Pd$_{2}$PtF$_{9}$ (space group P321)
functional: GGA-PBEsol
remark: doubtful: the cell and its end members may not have kept one structure
PdF$_{3}$–PtF$_{3}$ mixing energy (P321 endmembers as reference): -17.42 meV/atom

PdPt2F9 (space group P321)
functional: GGA-PBEsol
remark: doubtful: the cell and its end members may not have kept one structure
PdF$_{3}$–PtF$_{3}$ mixing energy (P321 endmembers as reference): -58.52 meV/atom